When the (100) facet of BaCu2Ge2O7 (space group Pnma) (top layer O, then BaGe2, 2 O and 4 O, from the bulk band edges) is calculated with hybrid DFT (HSE06), the CBM depth below vacuum is 2.19 eV.
When the (100) facet of RbVO2(SeO4)·3H2O (space group P2_1) (top layer O (out of OSe), then H (out of OH), O (out of OH), O, Se (out of OSe) and H, from the bulk band edges) is calculated with DFT (r2SCAN), the CBM depth below vacuum is 4.57 eV.
When the (110) facet of ZnIr2S4 (space group Fd-3m) (top layer ZnIrS2, then S, from the bulk band edges) is calculated with hybrid DFT (HSE06), the CBM depth below vacuum is 3.82 eV.
When the (11-1) facet of STO (space group P2_1/m) (top layer O, then 2 O, from the bulk band edges) is calculated with DFT (r2SCAN), the CBM depth below vacuum is 1.92 eV. In the lab, SrTiO3 (Pm-3m) shows an electron affinity of 3.9 eV.
We ran DFT (r2SCAN) on the (120) facet of lithium zinc silicate (space group Pmn2_1) (top layer Li, then O, Zn, a half-occupied layer of O and LiO, from the bulk band edges) and found that its CBM depth below vacuum is 1.63 eV.
When the (101) facet of Ag2Cu2O3 (space group I4_1/amd) (top layer 2 O, then AgCu3, from the bulk band edges) is calculated with hybrid DFT (HSE06), the CBM depth below vacuum is 4.17 eV.
We ran DFT (r2SCAN) on the (112) facet of ordered ZnSe0.5S0.5 (space group P-4m2) (top layer Zn2SeS, then Zn2SeS, from the bulk band edges) and found that its CBM depth below vacuum is 3.91 eV.
When the (10-1) facet of MoSbOF9 (space group P2_1/c) (top layer O, then F, F (out of SbF2), Mo, 2 F, F, F, F, F, O, SbF (out of SbF2), F, SbF2 and Mo, from the bulk band edges) is calculated with hybrid DFT (HSE06), the CBM depth below vacuum is 5.24 eV.
When the (100) facet of trititanium pentoxide (space group P2/c) (top layer a half-occupied layer of O, then O and Ti, from the bulk band edges) is calculated with r²SCAN+U, the CBM depth below vacuum is 3.59 eV.
We ran DFT (r2SCAN) on the (001) facet of BaIr2Si9 (space group C2/c) (top layer Si, then 2 Si, from the bulk band edges) and found that its CBM depth below vacuum is 3.91 eV.
When the (10-2) facet of C6H16Ag2Cl4N2 (space group P2_1/c) (top layer 2 H (out of 3 H), then C, H (out of 3 H) and Cl, from the bulk band edges) is calculated with hybrid DFT (HSE06), the CBM depth below vacuum is 2.38 eV.
When the (131) facet of CaMg5Se6 (space group C2/m) (top layer CaMg5Se5, then Se, from the bulk band edges) is calculated with DFT (r2SCAN), the CBM depth below vacuum is 2.36 eV.
We ran r²SCAN+U on the (10-10) facet of ZnNiPdF6 (space group P-31c) (top layer a half-occupied layer of Pd2F4, then ZnNiF4, from the bulk band edges) and found that its CBM depth below vacuum is 5.66 eV.
We ran hybrid DFT (HSE06) on the (001) facet of SnVO(PO4) (space group P-1) (top layer a half-occupied layer of SnO, then SnO, from the bulk band edges) and found that its CBM depth below vacuum is 2.71 eV.
When the (10-17) facet of CaLaPS (space group R3m) (top layer a half-occupied layer of S, then La, from the bulk band edges) is calculated with r²SCAN+rVV10, the CBM depth below vacuum is 3.39 eV.
When the (001) surface of BaCaCrF7 (space group P2/c) (ending in 3 F over Ba, from the bulk band edges) is calculated with hybrid DFT (HSE06), the CBM depth below vacuum is 1.35 eV.
We ran r²SCAN+rVV10 on the (101) facet of ordered AgIn0.5Al0.5Te2 (space group I-4) (top layer Ag, then Te, from the bulk band edges) and found that its CBM depth below vacuum is 4.14 eV.
We ran hybrid DFT (HSE06) on the (101) facet of vanadyl molybdate (space group P4/n) (top layer a half-occupied layer of O, then O, a half-occupied layer of O and Mo, from the bulk band edges) and found that its CBM depth below vacuum is 5.25 eV.
When the (110) facet of indium(III) telluride (space group Imm2) (top layer Te, then In, from the bulk band edges) is calculated with r²SCAN+rVV10, the CBM depth below vacuum is 4.65 eV.
We ran hybrid DFT (HSE06) on the (010) facet of barium tetraphosphate (space group P-1) (top layer a half-occupied layer of Ba, then O, from the bulk band edges) and found that its CBM depth below vacuum is -0.46 eV.
When the (001) surface of Zr2Ni2InSb (space group I-42d) (ending in half a plane of Ni over Zr2InSb, from the bulk band edges) is calculated with DFT (r2SCAN), the CBM depth below vacuum is 3.80 eV.
We ran r²SCAN+rVV10 on the (0001) facet of Ba3V2Se8 (space group R-3m) (top layer Ba, then 3 Se, from the bulk band edges) and found that its CBM depth below vacuum is 3.05 eV.
We ran hybrid DFT (HSE06) on the (10-1) facet of Ba2LaInSe4 (space group P2/m) (top layer a half-occupied layer of BaIn, then Se, from the bulk band edges) and found that its CBM depth below vacuum is 3.07 eV.
When the (001) surface of BaMo2TeO9 (space group P21) (ending in Ba over O, from the bulk band edges) is calculated with DFT (r2SCAN), the CBM depth below vacuum is 2.70 eV.